DFT results

Q: What does r2SCAN+rVV10 give for a free-standing (-111) film of 6 cation layers cut from monoclinic (P21/c) ZrO2 (bare, doped with 2 Dy for Zr and 1 O vacancy per 44 Å² cell, dopants in the middle layers) (remark: not checked against measurements)?
A: The solution energy (taking up bixbyite Dy2O3 and giving off monoclinic ZrO2) is 0.680 eV per Dy and the magnitude of the change on doping in the vacuum-level step is 0.39 eV.

Q: What does r2SCAN on r2SCAN+rVV10 geometries give for a slab model of the tetragonal Hf₀.₅Zr₀.₅O₂ (101) surface (P42/nmc, free-standing, 6 cation layers) (indices on the 3.6×3.6×5.2 Å cell, Hf/Zr in alternate planes, no passivation, 2 Dy_Hf and 1 V_O per 45 Å² supercell, dopants in the top cation layer) (remark: not checked against measurements; the doped film is only metastable)?
A: The solution energy (taking up bixbyite Dy2O3 and giving off monoclinic HfO2) is -0.838 eV per Dy and the change on doping in the vacuum-level step (face near the dopants minus far face) is -0.11 eV.